First-principles data

TPSS run on Ta3Nb3C4N2 [Pm] (remark: doubtful: it includes the strain energy of another functional's geometry) finished: formation energy referenced to the Pm phases of TaNbN2 and TaNbC2 = -10.89 meV per atom